Computed values

formula & symmetry & functional & result \\
\hline
Rb3Tl3CaBr8 & R-3m & r2SCAN+rVV10 & mean Bader basin volume (Rb) 28.9 Å³; mean Bader basin volume (Tl) 33.6 Å³; mean Bader basin volume (Ca) 13.9 Å³; mean Bader basin volume (Br) 42.5 Å³ \\
CoSbP & Pbca & HSE06 & calculated least direct gap 1.10 eV; calculated band gap with spin-orbit coupling 0.81 eV; calculated least direct gap with spin-orbit coupling 1.09 eV \\
Al2Cu2Bi2S3Cl8 & P6_3/m & r2SCAN+rVV10 & elastic constant (C11) 71.0 GPa; elastic constant (C12) 37.1 GPa; elastic constant (C13) 11.3 GPa; elastic constant (C33) 29.1 GPa; elastic constant (C44) 7.9 GPa \\
Zr2HfB6 & P6/mmm & r²SCAN & reflectance (450 nm) 50 %; reflectance (550 nm) 52 %; reflectance (633 nm) 53 %; reflectance (650 nm) 54 % \\
FeRhPtCu & F-43m & r²SCAN & calculated band gap with spin-orbit coupling 0.00 eV \\
Ag4K2Se3 & C2/m & r²SCAN & formation energy -0.63 eV/atom \\
C5H11NO5 & Cc & r2SCAN+rVV10 & electrons per atom (filled shells, N 2p) 3.8; band centre from the valence band top (filled shells, N 2p) -6.81 eV \\
SnCuSbS4 & Imma & r²SCAN & colour CIELAB (L*) 66; colour CIELAB (a*) -1; colour CIELAB (b*) -7; colour CIELAB (C*) 7 \\